DFT results

With r²SCAN, we obtain for AlAg3 in R3 a phonon-limited resistivity at 300 K along the best direction in r2SCAN of 15.81 μΩ cm.